r2SCAN meta-GGA predicts that Nb4FeSi (P4/mcc) has a maximum on-site magnetic moment of 1.86 Bohr magnetons, a μ0M of 0.00 T, a Fermi-level spin polarization magnitude of 0.00 % and an energy by which FM order is favored over the best competing order of -19 meV per magnetic atom.
r2SCAN+rVV10 gives Ga₁₅Ge₄Sb₈Te₄W (Cm) a maximum on-site magnetic moment of 1.43 Bohr magnetons, a μ0M of 0.00 T and an energy by which FM order is favored over the best competing order of -14 meV per magnetic atom.
r2SCAN meta-GGA predicts that Al₄Ni₁₅Pd (P4/mmm) has a maximum on-site magnetic moment of 0.71 Bohr magnetons, a μ0M of 0.32 T, a Fermi-level spin polarization magnitude of 50 % and an energy by which FM order is favored over the best competing order of 15 meV per magnetic atom.
r2SCANh predicts that OSrY₂ (R-3m) has a maximum on-site magnetic moment of 0.14 Bohr magnetons and a μ0M of 0.00 T.
r2SCAN+rVV10 predicts that CaSbSc (I4/mmm) (remark: the magnetic order is undecided) has a maximum on-site magnetic moment of 0.50 Bohr magnetons, a μ0M of 0.11 T, a Fermi-level spin polarization magnitude of 50 % and an energy by which FM order is favored over the best competing order of 1 meV per magnetic atom.
HSE06 hybrid DFT gives Fe₄O₁₆Rh₃ScZn₄ (C2/m) a maximum on-site magnetic moment of 4.06 Bohr magnetons, a μ0M of 0.00 T and an energy by which FM order is favored over the best competing order of -5 meV per magnetic atom.
r2SCAN+U gives Ba₂Co₄La₂O₁₁ (Pmmm) a maximum on-site magnetic moment of 2.60 Bohr magnetons, a μ0M of 0.00 T, a Fermi-level spin polarization magnitude of 0.00 % and an energy by which FM order is favored over the best competing order of -72 meV per magnetic atom.
r2SCAN meta-GGA predicts that Ba₈O₃₂RhSr₇ (P1) (remark: the magnetic order is undecided) has a maximum on-site magnetic moment of 0.61 Bohr magnetons, a μ0M of 0.02 T and an energy by which FM order is favored over the best competing order of 0.0 meV per magnetic atom.
r2SCAN meta-GGA predicts that Ba₃O (Cmme) (remark: the magnetic order is undecided) has a maximum on-site magnetic moment of 0.13 Bohr magnetons, a μ0M of 0.02 T and a Fermi-level spin polarization magnitude of 41 %.
r2SCAN meta-GGA predicts that NbMn2 (P63/mmc) has a maximum on-site magnetic moment of 3.00 Bohr magnetons, a μ0M of 0.00 T and a Fermi-level spin polarization magnitude of 0.00 %.
r2SCAN+rVV10 gives Na3GdBr6 (P21/c) (remark: the magnetic order is undecided) a maximum on-site magnetic moment of 6.97 Bohr magnetons, a μ0M of 0.28 T and an energy by which FM order is favored over the best competing order of 0.0 meV per magnetic atom.
OFR2 predicts that Fe5Ir3 (Cmmm) has a maximum on-site magnetic moment of 2.84 Bohr magnetons, a μ0M of 0.00 T, a Fermi-level spin polarization magnitude of 0.00 % and an energy by which FM order is favored over the best competing order of -21 meV per magnetic atom.
r2SCAN meta-GGA predicts that OY₃ (R-3c) has a maximum on-site magnetic moment of 0.15 Bohr magnetons, a μ0M of 0.00 T, a Fermi-level spin polarization magnitude of 0.00 % and an energy by which FM order is favored over the best competing order of -7 meV per magnetic atom.
r2SCAN meta-GGA gives CeFe₆Ga₆ (Immm) a maximum on-site magnetic moment of 2.66 Bohr magnetons, a μ0M of 0.84 T and a Fermi-level spin polarization magnitude of 4 %.
r2SCAN+U+rVV10 predicts that Ba₂CuF₆ (Cmce) (remark: the magnetic order is undecided) has a maximum on-site magnetic moment of 0.79 Bohr magnetons, a μ0M of 0.09 T and an energy by which FM order is favored over the best competing order of 0.0 meV per magnetic atom.
r2SCAN meta-GGA gives AlFe₄Mn (P-1) a maximum on-site magnetic moment of 3.38 Bohr magnetons, a μ0M of 2.12 T, a Fermi-level spin polarization magnitude of 38 % and an energy by which FM order is favored over the best competing order of 56 meV per magnetic atom.
r2SCAN meta-GGA predicts that InMnSi (I4/mmm) has a maximum on-site magnetic moment of 2.74 Bohr magnetons, a μ0M of 0.00 T, a Fermi-level spin polarization magnitude of 0.00 % and an energy by which FM order is favored over the best competing order of -52 meV per magnetic atom.
r2SCAN meta-GGA predicts that tau-B₆Co₂₁V₂ has a maximum on-site magnetic moment of 2.10 Bohr magnetons, a μ0M of 1.04 T and a Fermi-level spin polarization magnitude of 33 %.
r2SCAN meta-GGA gives Eu₃GeO (Imma) a maximum on-site magnetic moment of 6.67 Bohr magnetons, a μ0M of 2.06 T, a Fermi-level spin polarization magnitude of 100 % and an energy by which FM order is favored over the best competing order of 22 meV per magnetic atom.
r2SCAN meta-GGA gives Cu₁₂O₁₆P₃Pd (Cm) (remark: the magnetic order is undecided) a maximum on-site magnetic moment of 0.29 Bohr magnetons, a μ0M of 0.08 T, a Fermi-level spin polarization magnitude of 67 % and an energy by which FM order is favored over the best competing order of 0.0 meV per magnetic atom.
r2SCAN+rVV10 gives P₄S₁₃V₂ (P-1) a maximum on-site magnetic moment of 1.71 Bohr magnetons, a μ0M of 0.00 T and an energy by which FM order is favored over the best competing order of -1 meV per magnetic atom.
r2SCAN+U gives neodymium manganite (NdMnO₃) (Pnma) (remark: 4f moments left out) a maximum on-site magnetic moment of 3.36 Bohr magnetons, a μ0M of 0.77 T and an energy by which FM order is favored over the best competing order of 6 meV per magnetic atom. Measurements on it find an ordered moment of 4.1 μB (orthorhombic perovskite, for Mn, 2 K, A-type antiferromagnetic Mn order, neutron powder diffraction).
r2SCAN meta-GGA predicts that NpRu₂Zn (P4/mmm) has a maximum on-site magnetic moment of 2.68 Bohr magnetons, a μ0M of 0.32 T, a Fermi-level spin polarization magnitude of 69 % and an energy by which FM order is favored over the best competing order of 78 meV per magnetic atom.
r2SCAN+rVV10 gives MoAl31Bi16Sb16 (C2) a maximum on-site magnetic moment of 2.19 Bohr magnetons, a μ0M of 0.02 T and an energy by which FM order is favored over the best competing order of 1 meV per magnetic atom.
r2SCAN meta-GGA gives CuMg2IrO6 (P21/c) a maximum on-site magnetic moment of 0.89 Bohr magnetons, a μ0M of 0.00 T, a Fermi-level spin polarization magnitude of 0.00 % and an energy by which FM order is favored over the best competing order of -22 meV per magnetic atom.
r2SCAN+U predicts that Ca₅CuO₆ (C2/m) has a maximum on-site magnetic moment of 0.67 Bohr magnetons, a μ0M of 0.00 T and an energy by which FM order is favored over the best competing order of -1 meV per magnetic atom.
r2SCAN meta-GGA gives Al₃BiCr₄Mg₄S₁₆ (P2/m) a maximum on-site magnetic moment of 2.77 Bohr magnetons, a μ0M of 0.00 T and an energy by which FM order is favored over the best competing order of -6 meV per magnetic atom.
r2SCAN meta-GGA gives Mn₁₅Ni₁₆Ru (Fm-3m) a maximum on-site magnetic moment of 3.75 Bohr magnetons, a μ0M of 2.15 T, a Fermi-level spin polarization magnitude of 49 % and an energy by which FM order is favored over the best competing order of 28 meV per magnetic atom.
r2SCAN+rVV10 gives Ag2MoBr6 (R-3) a maximum on-site magnetic moment of 1.66 Bohr magnetons, a μ0M of 0.10 T, a Fermi-level spin polarization magnitude of 100 % and an energy by which FM order is favored over the best competing order of 37 meV per magnetic atom.
r2SCAN+U predicts that AuMn₆O₂₄P₇ (P2₁/m) has a maximum on-site magnetic moment of 4.27 Bohr magnetons, a μ0M of 0.00 T and an energy by which FM order is favored over the best competing order of -2 meV per magnetic atom.
r2SCAN meta-GGA gives KNb₃S₆ (P-6m2) (remark: the magnetic order is undecided) a maximum on-site magnetic moment of 0.46 Bohr magnetons, a μ0M of 0.05 T, a Fermi-level spin polarization magnitude of 34 % and an energy by which FM order is favored over the best competing order of 0.0 meV per magnetic atom.
r2SCAN meta-GGA predicts that Co₂S₆Ta₉ (P-62m) has a maximum on-site magnetic moment of 0.96 Bohr magnetons, a μ0M of 0.00 T, a Fermi-level spin polarization magnitude of 0.00 % and an energy by which FM order is favored over the best competing order of -68 meV per magnetic atom.